| crystal | case | method | remark | result |
|---|---|---|---|---|
| Si$_3$Ge:Cd (P-4m2, [Cd] = 7.5×10²⁰ cm⁻³, 6.25% of Ge sites) | ordered alloy, periodic array of neutral dopants, at the undoped r2SCAN lattice, no spin-orbit coupling | TASK on r2SCAN geometries | not checked against measurements; its carriers are neither clearly free nor bound; the valence band edge is ill-defined | shift of the lowest VBM sublevel (doped − undoped) -0.666 eV; share of the valence-band-edge spectral weight in the lowest split level 24 %; energy of the second-lowest VBM-derived level in the doped crystal relative to the undoped VBM 0.366 eV; second-lowest-sublevel spectral weight of the split valence band edge E$_v$ 73 % |
| rhombohedral InGaZnO$_4$ (R3m) with I substituting for 2.78% of the O (1.4×10²¹ dopants per cm³) | crystal with Ga and Zn in separate layers, periodic array of neutral dopants, site beside 1 Ga and 3 Zn, at the undoped r2SCAN lattice, no spin-orbit coupling | HSE06 on r2SCAN geometries | not checked against measurements; the valence band edge is ill-defined | shift of the lowest VBM sublevel (doped − undoped) -0.239 eV; share of the valence-band-edge spectral weight in the lowest split level 41 %; energy of the second-lowest VBM-derived level in the doped crystal relative to the undoped VBM 0.270 eV; second-lowest-sublevel spectral weight of the split valence band edge E$_v$ 27 % |
| magnesium-doped BAs (F-43m) with a dopant concentration of 5.7×10²⁰ atoms/cm³ (1.56% of the boron replaced) | periodic array of neutral dopants, at the undoped r2SCAN lattice, no spin-orbit coupling | LAK on r2SCAN geometries | not checked against measurements | shift of the lowest VBM sublevel (doped − undoped) -0.507 eV; share of the valence-band-edge spectral weight in the lowest split level 22 %; energy of the second-lowest VBM-derived level in the doped crystal relative to the undoped VBM 0.199 eV; second-lowest-sublevel spectral weight of the split valence band edge E$_v$ 76 % |
| 2H-MoTe2 (P63/mmc) with Ta on 12.5% of the Mo sites (1.6×10²¹ cm⁻³) | bulk layered crystal, periodic array of neutral dopants, at the undoped r2SCAN+rVV10 lattice, no spin-orbit coupling | HSE06 on r2SCAN+rVV10 geometries | not checked against measurements | doping-induced valence-band-edge shift ΔE$_v$ for the lowest split component (minority spin) -0.674 eV; spectral weight of the lowest sublevel of the split VB edge for minority spin 7 %; dopant-induced shift ΔE of the second-lowest sublevel of the minority-spin valence-band edge 0.228 eV; spectral weight of the second-lowest minority-spin level derived from the valence-band edge 90 % |
| Si (Fd-3m) doped with 0.781 at.% substitutional Mn (3.9×10²⁰ cm⁻³) | periodic array of neutral dopants, at the undoped r2SCAN lattice, no spin-orbit coupling | TASK on r2SCAN geometries | not checked against measurements; its carriers are neither clearly free nor bound; the valence band edge is ill-defined | doping-induced energy shift of the lowest VBM sublevel, majority spin -0.184 eV; spectral weight of the lowest component of the split valence band maximum in the majority-spin channel 67 %; shift due to doping of the second-lowest majority-spin level arising from the splitting of the valence band maximum (VBM) 0.606 eV; majority-spin spectral weight of the second-lowest level of the split valence band edge 31 % |
| beryllium-doped 4H-SiC (P6_3mc) containing 3.0×10²¹ cm⁻³ of substitutional Be_Si (6.25% of that sublattice) | periodic array of neutral dopants, site beside 4 C (hexagonal), at the undoped r2SCAN lattice, site symmetry 3m, no spin-orbit coupling | LAK on r2SCAN geometries | not checked against measurements; another form is close in energy, and other methods may prefer it; its carriers are neither clearly free nor bound; the valence band edge is ill-defined | doping-induced valence-band-edge shift ΔE$_v$ for the lowest split component (minority spin) -0.241 eV; spectral weight of the lowest sublevel of the split VB edge for minority spin 48 %; dopant-induced shift ΔE of the second-lowest sublevel of the minority-spin valence-band edge 0.682 eV; spectral weight of the second-lowest minority-spin level derived from the valence-band edge 49 % |
| zinc-doped BAs (F-43m) with a dopant concentration of 5.7×10²⁰ atoms/cm³ (1.56% of the boron replaced) | periodic array of neutral dopants, at the undoped r2SCAN lattice, no spin-orbit coupling | HSE06 on r2SCAN geometries | not checked against measurements | shift of the lowest VBM sublevel (doped − undoped) -0.596 eV; share of the valence-band-edge spectral weight in the lowest split level 16 %; energy of the second-lowest VBM-derived level in the doped crystal relative to the undoped VBM 0.197 eV; second-lowest-sublevel spectral weight of the split valence band edge E$_v$ 83 % |
| Zn$_2$SnO$_4$ (P$_{4122}$) with 6.25% of the Zn sites occupied by Al (1.5×10²¹ cm⁻³) | periodic array of neutral dopants, site beside 6 O, at the undoped r2SCAN lattice, site symmetry 2, no spin-orbit coupling | TASK on r2SCAN geometries | not checked against measurements | shift of the lowest VBM sublevel (doped − undoped) -0.485 eV; share of the valence-band-edge spectral weight in the lowest split level 12 %; energy of the second-lowest VBM-derived level in the doped crystal relative to the undoped VBM -0.064 eV; second-lowest-sublevel spectral weight of the split valence band edge E$_v$ 44 %; doping-induced shift of the third-lowest split valence band edge level 0.032 eV; spectral weight of the third-lowest level into which the valence band edge splits 30 % |
| MgZnO2 (Pmc21) with Ce on 3.12% of the Zn sites (6.6×10²⁰ cm⁻³) | ordered alloy, periodic array of neutral dopants, at the undoped r2SCAN lattice, no spin-orbit coupling | LAK on r2SCAN geometries | not checked against measurements | doping-induced valence-band-edge shift ΔE$_v$ for the lowest split component (minority spin) -0.076 eV; spectral weight of the lowest sublevel of the split VB edge for minority spin 36 %; dopant-induced shift ΔE of the second-lowest sublevel of the minority-spin valence-band edge 0.025 eV; spectral weight of the second-lowest minority-spin level derived from the valence-band edge 56 % |
| zinc-doped SiGe (F-43m) with a dopant concentration of 7.3×10²⁰ atoms/cm³ (3.12% of the germanium replaced) | ordered alloy, periodic array of neutral dopants, at the undoped r2SCAN lattice, no spin-orbit coupling | TASK on r2SCAN geometries | not checked against measurements | shift of the lowest VBM sublevel (doped − undoped) -0.750 eV; share of the valence-band-edge spectral weight in the lowest split level 13 %; energy of the second-lowest VBM-derived level in the doped crystal relative to the undoped VBM 0.278 eV; second-lowest-sublevel spectral weight of the split valence band edge E$_v$ 86 % |
| InAlP2 (P-4m2) with Cd on 3.12% of the In sites (3.4×10²⁰ cm⁻³) | ordered alloy, periodic array of neutral dopants, at the undoped r2SCAN lattice, no spin-orbit coupling | TASK on r2SCAN geometries | not checked against measurements | shift of the lowest VBM sublevel (doped − undoped) -0.260 eV; share of the valence-band-edge spectral weight in the lowest split level 12 %; energy of the second-lowest VBM-derived level in the doped crystal relative to the undoped VBM 0.076 eV; second-lowest-sublevel spectral weight of the split valence band edge E$_v$ 87 % |
| MgZnO$_2$ (space group 26, Pmc2₁) with an Nb concentration of 6.6×10²⁰ cm⁻³ on Zn sites (3.12% of them) | ordered alloy, periodic array of neutral dopants, at the undoped r2SCAN lattice, no spin-orbit coupling | TASK on r2SCAN geometries | not checked against measurements | doping-induced energy shift of the lowest VBM sublevel, majority spin -0.078 eV; spectral weight of the lowest component of the split valence band maximum in the majority-spin channel 34 %; shift due to doping of the second-lowest majority-spin level arising from the splitting of the valence band maximum (VBM) 0.035 eV; majority-spin spectral weight of the second-lowest level of the split valence band edge 56 % |
| cubic BN (F-43m) doped with C on 3.12% of the B sites (2.7×10²¹ cm⁻³) | periodic array of neutral dopants, at the undoped r2SCAN lattice, site symmetry 3m, no spin-orbit coupling | TASK on r2SCAN geometries | not checked against measurements | doping-induced valence-band-edge shift ΔE$_v$ for the lowest split component (minority spin) -0.969 eV; spectral weight of the lowest sublevel of the split VB edge for minority spin 9 %; dopant-induced shift ΔE of the second-lowest sublevel of the minority-spin valence-band edge -0.063 eV; spectral weight of the second-lowest minority-spin level derived from the valence-band edge 65 %; shift of the third-lowest sublevel of the split valence band maximum upon doping, minority-spin channel 0.479 eV; spectral weight of the third-lowest level into which the valence band edge splits, minority spin 24 % |
| 4H polytype of SiC (P6₃mc) with vanadium substituted for 2.78% of its carbon atoms (1.3×10²¹ dopants per cm³) | periodic array of neutral dopants, site beside 4 Si (hexagonal), at the undoped r2SCAN lattice, site symmetry m, no spin-orbit coupling | DFT (r2SCAN) | not checked against measurements; another form is close in energy, and other methods may prefer it | doping-induced energy shift of the lowest VBM sublevel, majority spin -0.149 eV; spectral weight of the lowest component of the split valence band maximum in the majority-spin channel 40 %; shift due to doping of the second-lowest majority-spin level arising from the splitting of the valence band maximum (VBM) -0.108 eV; majority-spin spectral weight of the second-lowest level of the split valence band edge 41 % |
| InAlP$_2$:Cd (P-4m2, [Cd] = 3.4×10²⁰ cm⁻³, 3.12% of Al sites) | ordered alloy, periodic array of neutral dopants, at the undoped r2SCAN lattice, no spin-orbit coupling | LAK on r2SCAN geometries | not checked against measurements | shift of the lowest VBM sublevel (doped − undoped) -0.307 eV; share of the valence-band-edge spectral weight in the lowest split level 9 %; energy of the second-lowest VBM-derived level in the doped crystal relative to the undoped VBM 0.064 eV; second-lowest-sublevel spectral weight of the split valence band edge E$_v$ 89 % |
| cubic SrTiO$_3$ (Pm-3m) doped with Cl on 2.08% of the O sites (1.0×10²¹ cm⁻³) | periodic array of neutral dopants, at the undoped r2SCAN lattice, no spin-orbit coupling | LAK on r2SCAN geometries | not checked against measurements; forms that distort the whole host were lower | shift of the lowest VBM sublevel (doped − undoped) -0.084 eV; share of the valence-band-edge spectral weight in the lowest split level 63 %; energy of the second-lowest VBM-derived level in the doped crystal relative to the undoped VBM 0.007 eV; second-lowest-sublevel spectral weight of the split valence band edge E$_v$ 33 % |
| N-substituted 2H-WS$_2$ (P63/mmc, 1% of S replaced, N_N = 3.7×10²⁰ cm⁻³) | bulk layered crystal, periodic array of neutral dopants, at the undoped r2SCAN+rVV10 lattice, no spin-orbit coupling | TASK on r2SCAN+rVV10 geometries | not checked against measurements | shift of the lowest VBM sublevel (doped − undoped) -0.553 eV; share of the valence-band-edge spectral weight in the lowest split level 12 %; energy of the second-lowest VBM-derived level in the doped crystal relative to the undoped VBM 0.111 eV; second-lowest-sublevel spectral weight of the split valence band edge E$_v$ 86 % |
| SnO2 (P42/mnm) with I on 3.12% of the O sites (1.7×10²¹ cm⁻³) | periodic array of neutral dopants, at the undoped r2SCAN lattice, site symmetry m, no spin-orbit coupling | DFT (r2SCAN) | not checked against measurements; the host is distorted throughout the cell; another form is close in energy, and other methods may prefer it | shift of the lowest VBM sublevel (doped − undoped) -0.225 eV; share of the valence-band-edge spectral weight in the lowest split level 65 %; energy of the second-lowest VBM-derived level in the doped crystal relative to the undoped VBM 0.295 eV; second-lowest-sublevel spectral weight of the split valence band edge E$_v$ 14 % |
| Zn-doped 3C-SiC (F-43m) with 6.25% of the C sites substituted (3.0×10²¹ cm⁻³) | periodic array of neutral dopants, at the undoped r2SCAN lattice, no spin-orbit coupling | LAK on r2SCAN geometries | not checked against measurements; the valence band edge is ill-defined | doping-induced energy shift of the lowest VBM sublevel, majority spin -0.538 eV; spectral weight of the lowest component of the split valence band maximum in the majority-spin channel 64 %; shift due to doping of the second-lowest majority-spin level arising from the splitting of the valence band maximum (VBM) 1.668 eV; majority-spin spectral weight of the second-lowest level of the split valence band edge 29 % |
| Be-doped 3C-SiC (F-43m, 7.6×10²⁰ cm⁻³, 1.56% of Si sites substituted) | periodic array of neutral dopants, at the undoped r2SCAN lattice, site symmetry 3m, no spin-orbit coupling | DFT (r2SCAN) | not checked against measurements; another form is close in energy, and other methods may prefer it | doping-induced valence-band-edge shift ΔE$_v$ for the lowest split component (minority spin) -0.261 eV; spectral weight of the lowest sublevel of the split VB edge for minority spin 15 %; dopant-induced shift ΔE of the second-lowest sublevel of the minority-spin valence-band edge -0.082 eV; spectral weight of the second-lowest minority-spin level derived from the valence-band edge 28 %; shift of the third-lowest sublevel of the split valence band maximum upon doping, minority-spin channel 0.146 eV; spectral weight of the third-lowest level into which the valence band edge splits, minority spin 51 % |
| manganese-doped SiGe (F-43m) with a dopant concentration of 7.3×10²⁰ atoms/cm³ (3.12% of the silicon replaced) | ordered alloy, periodic array of neutral dopants, at the undoped r2SCAN lattice, no spin-orbit coupling | TASK on r2SCAN geometries | not checked against measurements; its carriers are neither clearly free nor bound; the valence band edge is ill-defined | doping-induced energy shift of the lowest VBM sublevel, majority spin -0.498 eV; spectral weight of the lowest component of the split valence band maximum in the majority-spin channel 39 %; shift due to doping of the second-lowest majority-spin level arising from the splitting of the valence band maximum (VBM) 0.548 eV; majority-spin spectral weight of the second-lowest level of the split valence band edge 58 % |
| 4H-SiC (P63mc) with Be on 2.78% of the C sites (1.3×10²¹ cm⁻³) | periodic array of neutral dopants, site beside 4 Si (quasi-cubic), at the undoped r2SCAN lattice, site symmetry 3m, no spin-orbit coupling | HSE06 on r2SCAN geometries | not checked against measurements; another form is close in energy, and other methods may prefer it; the valence band edge is ill-defined | doping-induced energy shift of the lowest VBM sublevel, majority spin -0.193 eV; spectral weight of the lowest component of the split valence band maximum in the majority-spin channel 74 %; shift due to doping of the second-lowest majority-spin level arising from the splitting of the valence band maximum (VBM) 1.100 eV; majority-spin spectral weight of the second-lowest level of the split valence band edge 23 % |
| substitutionally Ge-doped InAlP$_2$ (P-4m2, 1.56% of P sites, 3.4×10²⁰ cm⁻³) | ordered alloy, periodic array of neutral dopants, at the undoped r2SCAN lattice, no spin-orbit coupling | LAK on r2SCAN geometries | not checked against measurements | doping-induced energy shift of the lowest VBM sublevel, majority spin -0.191 eV; spectral weight of the lowest component of the split valence band maximum in the majority-spin channel 12 %; shift due to doping of the second-lowest majority-spin level arising from the splitting of the valence band maximum (VBM) 0.089 eV; majority-spin spectral weight of the second-lowest level of the split valence band edge 80 % |
| As-doped ZnSe (F-43m, 6.25% of Se sites substituted, 1.4×10²¹ cm⁻³) | periodic array of neutral dopants, at the undoped r2SCAN lattice, no spin-orbit coupling | HSE06 on r2SCAN geometries | not checked against measurements | shift of the lowest VBM sublevel (doped − undoped) -0.497 eV; share of the valence-band-edge spectral weight in the lowest split level 17 %; energy of the second-lowest VBM-derived level in the doped crystal relative to the undoped VBM 0.315 eV; second-lowest-sublevel spectral weight of the split valence band edge E$_v$ 81 % |
| Sb-substituted 2H-MoTe$_2$ (P63/mmc, 2.08% of Te replaced, N_Sb = 5.4×10²⁰ cm⁻³) | bulk layered crystal, periodic array of neutral dopants, at the undoped r2SCAN+rVV10 lattice, no spin-orbit coupling | HSE06 on r2SCAN+rVV10 geometries | not checked against measurements | shift of the lowest VBM sublevel (doped − undoped) -0.333 eV; share of the valence-band-edge spectral weight in the lowest split level 12 %; energy of the second-lowest VBM-derived level in the doped crystal relative to the undoped VBM 0.122 eV; second-lowest-sublevel spectral weight of the split valence band edge E$_v$ 88 % |
| monoclinic β-Ga$_2$O$_3$ (C2/m) with 4.17% of the Ga atoms replaced by Pb (1.6×10²¹ cm⁻³) | periodic array of neutral dopants, site beside 6 O, at the undoped r2SCAN lattice, site symmetry m, no spin-orbit coupling | LAK on r2SCAN geometries | not checked against measurements; another form is close in energy, and other methods may prefer it | doping-induced valence-band-edge shift ΔE$_v$ for the lowest split component (minority spin) -0.047 eV; spectral weight of the lowest sublevel of the split VB edge for minority spin 13 %; dopant-induced shift ΔE of the second-lowest sublevel of the minority-spin valence-band edge 0.024 eV; spectral weight of the second-lowest minority-spin level derived from the valence-band edge 74 % |